[HSE06 on r²SCAN geometries] InGaZnO₄ in a low-density amorphous state at 4.75 g/cm³, In atom (bonded to 6 O; to 4 O without the defect; 2.63 Å from the defect) at interstitial H (charge +1; as a hydroxyl; nearest metals Zn at 2.6 Å, In at 2.6 Å, In at 2.7 Å, Ga at 3.3 Å and Ga at 3.6 Å) (remark: such values missed their lab check, which had only other elements; a learned potential made the glass; includes a lasting rearrangement of the glass): ¹¹⁵In nuclear quadrupole coupling constant (C_Q) = -171 MHz